DFT results

Task: estimate the r2SCAN with the gap of HSE06, with independent particles result for Sc3Hf4Ir4Pt3Sb7 (#160) (gap: HSE06).
Answer: thickness giving an optical density (OD) of 3 at a wavelength of 193 nm 39 nm, film n at 193 nm 2.29 and film extinction coefficient at 193 nm 2.63

Task: estimate the PBEsol, with independent particles result for W4Al3B4 (#71) (gap: HSE06).
Answer: thickness giving an optical density (OD) of 3 at a wavelength of 193 nm 39 nm, film n at 193 nm 2.32 and film extinction coefficient at 193 nm 2.64

Q: What does r2SCAN, with independent particles give for Zr10Al9C16 (P63/mmc) (gap: HSE06)?
A: The thickness giving an optical density (OD) of 3 at a wavelength of 193 nm is 51 nm, the film n at 193 nm is 2.54 and the film extinction coefficient at 193 nm is 2.02.

Task: estimate the r2SCAN, with independent particles result for BaIr4Si4 (I4/m) (gap: HSE06).
Answer: thickness giving an optical density (OD) of 3 at a wavelength of 193 nm 60 nm, film n at 193 nm 1.97 and film extinction coefficient at 193 nm 1.76

Task: estimate the r2SCAN, with independent particles result for Nb5SiBi2 (I4/mcm) (gap: HSE06).
Answer: thickness giving an optical density (OD) of 3 at a wavelength of 193 nm 39 nm, film n at 193 nm 2.06 and film extinction coefficient at 193 nm 2.66

Task: estimate the r2SCAN, with independent particles result for TiTaO2 (R-3m) (gap: HSE06).
Answer: thickness giving an optical density (OD) of 3 at a wavelength of 193 nm 67 nm, film n at 193 nm 1.73 and film extinction coefficient at 193 nm 1.60

Q: What does r2SCAN, with independent particles give for ThPtSb3 (#57) (gap: HSE06)?
A: The thickness giving an optical density (OD) of 3 at a wavelength of 193 nm is 46 nm, the film n at 193 nm is 1.33 and the film extinction coefficient at 193 nm is 2.39.

Task: estimate the r2SCAN, with independent particles result for Ta3NbMo2C2N4 (#156) (gap: HSE06).
Answer: thickness giving an optical density (OD) of 3 at a wavelength of 193 nm 43 nm, film n at 193 nm 2.55 and film extinction coefficient at 193 nm 2.39

Task: estimate the r2SCAN, with independent particles result for Mn3Ni5Sn4 (#164) (gap: HSE06).
Answer: thickness giving an optical density (OD) of 3 at a wavelength of 193 nm 45 nm, film n at 193 nm 1.69 and film extinction coefficient at 193 nm 2.37

Task: estimate the r2SCAN, with independent particles result for SrRhAl4Si2 (#123) (gap: HSE06).
Answer: thickness giving an optical density (OD) of 3 at a wavelength of 193 nm 51 nm, film n at 193 nm 1.03 and film extinction coefficient at 193 nm 2.22

Task: estimate the r2SCAN, with independent particles result for Ta8WRe3Au12 (P4/mmm) (gap: HSE06).
Answer: thickness giving an optical density (OD) of 3 at a wavelength of 193 nm 45 nm, film n at 193 nm 1.67 and film extinction coefficient at 193 nm 2.39

Q: What does r2SCAN, with independent particles give for Co4PtGa5 (#166) (gap: HSE06)?
A: The thickness giving an optical density (OD) of 3 at a wavelength of 193 nm is 40 nm, the film n at 193 nm is 2.44 and the film extinction coefficient at 193 nm is 2.57.